First-principles data

## three-coordinated Si defect (2 × Si, 1 × O neighbors) near the interface of Si(001) with HfSiO4, 0.6 Å into the Si from interface 2, the lower (001) face of Si against HfSiO4, total charge 0, reaction: Si• + H2 → Si-H + H
r2SCAN+rVV10 results
remark: one path at one site in one model; the released atom ends up bonded, not free; the same calculation in HSE06 missed its lab check
formation energy of the initial state from the neutral dangling bond and gas-phase H2: 0.00 eV
relative energy of the transition state (zero: separated neutral dangling bond and H2 gas molecule): 0.74 eV
EFS − E(DB⁰) − E(H2, gas): -0.35 eV
E(separated products) − E(separated reactants): 1.14 eV

## CHF3 adsorbed on bare Ti(0001), coverage 0.84 per nm², intact
rev-vdW-DF2 results
remark: the program warned about an electronic state
shortest bond from adsorbate F to surface Ti: 2.25 angstrom

## a-In–Ga–Zn–O with cation ratio In:Ga:Zn = 10:1:1, O atom (neighbours In at 2.03 Å (which has 4 O), In at 2.15 Å (5 O), In at 2.36 Å (6 O); 1.37 Å from the defect) at an O vacancy (charge +2; the missing O was bonded to 3 In; nearest metals In at 2.1 Å, In at 2.3 Å, In at 2.5 Å, In at 2.9 Å and In at 3.4 Å), smeared by 1 eV, energy axis anchored to the peak position measured for ZnO
r2SCAN with half a core hole results
remark: such values missed their lab check; a learned potential made the glass
oxygen K-edge photoabsorption onset (defined by σ reaching 0.25 Mb): 530.50 eV
spectral centroid Ec of the oxygen K-edge absorption in the range 528 to 548 eV: 537.95 eV
energy position of peak 1 of 2 in the O K-edge X-ray absorption near-edge structure: 533.3 eV
position of the 2nd of 2 oxygen K-edge absorption peaks: 546.3 eV

## bond-breaking step that turns adsorbed CH3OH into adsorbed CH2OH plus hydrogen adatom on Al/Ir-terminated IrAl(110)
harmonic transition-state theory on rev-vdW-DF2 results
remark: this method missed its lab check on barriers
log10 of the forward rate coefficient in s⁻¹ at 200 °C: 4.4
log10 of the forward rate coefficient in s⁻¹ at 300 °C: 5.7
log10 of the forward rate coefficient in s⁻¹ at 400 °C: 6.6
log10 of the backward rate constant in site⁻¹ s⁻¹ at 300 °C and unit coverages: 2.6
log10 of the probability of reaction per surface impingement from the gas at 300 °C: -4.1

## Ta-doped monoclinic HfO2 (P21/c) with 12.5% of cation sites doped and charge-compensating cation vacancies on 3.12% of cation sites, σ = 0, single SQS configuration, Hf27Ta4O64
HSE06 on r2SCAN+rVV10 geometries results
remark: not checked against measurements
calculated band gap (counting any defect levels): 5.18 eV

## Si (Fd-3m), Au on Si's site at the 30° Shockley partial, Burgers vector 1/6⟨112⟩, line along ⟨110⟩, glide plane (111), core structure: glide set, with its core atoms paired along the line, one defect per 15.4 Å of line
HSE06 on r2SCAN geometries results
remark: not checked against measurements
thermodynamically stable defect charge state at the core, midgap Fermi level: -1 e
equilibrium charge state q in the bulk for EF = E_VBM + Eg/2: 0.00 e
charge transition level ε(0/-1) at the dislocation core, relative to the bulk VBM: 0.44 eV
charge transition level ε(+1/0) in the bulk, relative to the VBM: 0.26 eV
charge transition level ε(0/-1) in the bulk, relative to the VBM: 0.67 eV

## Al–O bond cleavage in Al(OH)2(H2O)-OAl(OH)2(H2O) (Al2O3 cluster model) by HO2⁻ in aqueous solution with the anion's O–O bond left intact, pathway with the entering group first bound to the metal, at 1 M etchant with 3 more explicit waters
LC-ωPBE-D3(BJ)/SMD//B3LYP-D4 results
remark: this method missed its lab check; includes the metal's uptake of water; the metal may hold too few waters; forms with a further bridge, which can be much lower, were left out
G(reactant complex) − G(separated reactants) at 25 °C: -55.2 kJ/mol
relative free energy ΔG of IM1 at 25 °C (bond still intact, new ligand other than water at the metal centre, separated reactants taken as zero): -17.8 kJ/mol
Gibbs free energy change at 25 °C from the separated reactants to the second intermediate, with the bond intact and a new non-water ligand on the metal center: -37.7 kJ/mol
relative free energy of TS3 (3 H transfers, 25 °C, isolated reactants = 0): -16.5 kJ/mol
Gibbs free energy of the third intermediate (bond intact, new non-water ligand on the metal) relative to the separated reactants at 25 °C: -51.7 kJ/mol
free energy of the Al–O bond-breaking transition state TS4 relative to the isolated reactants at 25 °C: -3.0 kJ/mol

## amorphous Ga2O3 (a-Ga2O3), O atom (bonded to 3 Ga; 2.55 Å from the defect) at an O vacancy (charge +2; the missing O was bonded to 4 Ga; nearest metals Ga at 1.9 Å, Ga at 2.1 Å, Ga at 2.4 Å, Ga at 2.6 Å and Ga at 3.1 Å)
LAK on r2SCAN geometries results
remark: such values missed their lab check; a learned potential made the glass
¹⁷O quadrupole coupling C_Q (eQV_zz/h): 6.22 MHz

## gas-phase reaction NbO(NEt2)3 → NbO(NEt2)2 + NEt2
PBE0-D3(BJ) results
remark: not checked against measurements
bond dissociation energy at 298 K (as an enthalpy): 338.8 kJ/mol
entropy change of the reaction at 298 K and 1 bar: 204 J/(mol K)

## antiparallel bilayer of InSe midway between AbbA BaaB and AbbA CbbC stacking, stacking listed bottom to top, anions in uppercase
rev-vdW-DF2 results
remark: not checked against measurements; sensitive to the choice of valence shells
energy relative to AbbA BaaB stacking: 15.17 meV per unit cell
interlayer spacing d (between the facing atomic planes): 3.152 angstrom

## isolated HfO2(011) slab of 5 cation layers cleaved from the bulk polar orthorhombic Pmn21 phase, indexed on a 3.4 × 5.1 × 3.8 Å cell, 1×2 cell, with 1 × (O²⁻ added on the positive face and O²⁻ taken off on the negative face) per 87 Å² cell
r2SCAN+rVV10 results
remark: not checked against measurements; it may have no barrier to the lower form; only metastable
average metal–oxygen bond distance for O bonded to 2 cations at the negatively poled surface: 1.98 angstrom
average Bader charge of 2-fold cation-coordinated oxygen at the negatively polarized surface: -1.26 e
average metal–oxygen bond distance for O bonded to 3 cations at the negatively poled surface: 2.14 angstrom
average Bader charge of 3-fold cation-coordinated oxygen at the negatively polarized surface: -1.32 e
average metal–oxygen bond distance for O bonded to 4 cations at the negatively poled surface: 2.18 angstrom
average Bader charge of 4-fold cation-coordinated oxygen at the negatively polarized surface: -1.33 e

## sinoite (disilicon dinitride oxide), As-for-O substitution
G₀W₀@r2SCAN + r2SCAN relaxation energies results
remark: the host's gap may be too narrow; not converged with the cell's size; not checked against measurements
ε(+/0) − Ev: 1.94 eV
acceptor ionization energy (0/-): 3.89 eV